| Compound | Space group | Case | Theory | Result |
|---|---|---|---|---|
| RuMg$_{2}$LiH$_{7}$ | No. 194 | 99Ru nuclear gamma resonance (NGR) spectrum | r²SCAN | isomeric shift of ruthenium referred to Ru metal -0.11 mm/s; Ru quadrupole coupling constant 0.01 mm/s; zz component of the Ru electric-field-gradient tensor in its principal axis system 0.07 ×10²¹ V/m²; η$_{Q}$(Ru) 0.00 |
| RuCeSi | No. 129 | 99Ru nuclear gamma resonance (NGR) spectrum | r²SCAN | isomeric shift of ruthenium referred to Ru metal -0.21 mm/s; Ru quadrupole coupling constant 0.33 mm/s; zz component of the Ru electric-field-gradient tensor in its principal axis system 4.23 ×10²¹ V/m²; η$_{Q}$(Ru) 0.00 |
| RuTi$_{2}$Hf | No. 71 | 99Ru nuclear gamma resonance (NGR) spectrum | r²SCAN | isomeric shift of ruthenium referred to Ru metal 0.11 mm/s; Ru quadrupole coupling constant 0.18 mm/s; zz component of the Ru electric-field-gradient tensor in its principal axis system 2.29 ×10²¹ V/m²; η$_{Q}$(Ru) 0.29 |
| Ga$_{3}$RuY | No. 221 | 99Ru nuclear gamma resonance (NGR) spectrum | r²SCAN | isomeric shift of ruthenium referred to Ru metal -0.42 mm/s; Ru quadrupole coupling constant 0.22 mm/s; zz component of the Ru electric-field-gradient tensor in its principal axis system 2.90 ×10²¹ V/m²; η$_{Q}$(Ru) 0.00 |
| SrCoRuAs2 | I-4m2 | 99Ru Mössbauer spectrum | r²SCAN | isomeric shift of ruthenium referred to Ru metal -0.43 mm/s; Ru quadrupole coupling constant 0.12 mm/s; zz component of the Ru electric-field-gradient tensor in its principal axis system 1.52 ×10²¹ V/m²; η$_{Q}$(Ru) 0.00 |
| Ga$_{6}$RuCa$_{2}$ | No. 164 | 99Ru nuclear gamma resonance (NGR) spectrum | r²SCAN | isomeric shift of ruthenium referred to Ru metal -0.40 mm/s; Ru quadrupole coupling constant -0.12 mm/s; zz component of the Ru electric-field-gradient tensor in its principal axis system -1.49 ×10²¹ V/m²; η$_{Q}$(Ru) 0.00 |
| Ga$_{2}$ZnRuLa | No. 123 | 99Ru nuclear gamma resonance (NGR) spectrum | r²SCAN | isomeric shift of ruthenium referred to Ru metal -0.23 mm/s; Ru quadrupole coupling constant -0.05 mm/s; zz component of the Ru electric-field-gradient tensor in its principal axis system -0.61 ×10²¹ V/m²; η$_{Q}$(Ru) 0.00 |
| RuMnCrGe | No. 216 | 99Ru nuclear gamma resonance (NGR) spectrum | r²SCAN | isomeric shift of ruthenium referred to Ru metal -0.42 mm/s; Ru quadrupole coupling constant 0.00 mm/s |
| RuTa$_{2}$Hf | No. 71 | 99Ru nuclear gamma resonance (NGR) spectrum | r²SCAN | isomeric shift of ruthenium referred to Ru metal -0.03 mm/s; Ru quadrupole coupling constant 0.41 mm/s; zz component of the Ru electric-field-gradient tensor in its principal axis system 5.30 ×10²¹ V/m²; η$_{Q}$(Ru) 0.95 |
| Ru$_{2}$YCe$_{2}$ | No. 15 | 99Ru nuclear gamma resonance (NGR) spectrum | r²SCAN | isomeric shift of ruthenium referred to Ru metal -0.08 mm/s; Ru quadrupole coupling constant 1.18 mm/s; zz component of the Ru electric-field-gradient tensor in its principal axis system 15.3 ×10²¹ V/m²; η$_{Q}$(Ru) 0.84 |
| Sc2Mg3Ru | P4/mmm | 99Ru Mössbauer spectrum | r²SCAN | isomeric shift of ruthenium referred to Ru metal 0.01 mm/s; Ru quadrupole coupling constant 0.52 mm/s; zz component of the Ru electric-field-gradient tensor in its principal axis system 6.73 ×10²¹ V/m²; η$_{Q}$(Ru) 0.00 |
| La4RuSi | C2/c | 99Ru Mössbauer spectrum | r²SCAN | isomeric shift of ruthenium referred to Ru metal 0.13 mm/s; Ru quadrupole coupling constant 1.13 mm/s; zz component of the Ru electric-field-gradient tensor in its principal axis system 14.6 ×10²¹ V/m²; η$_{Q}$(Ru) 0.15 |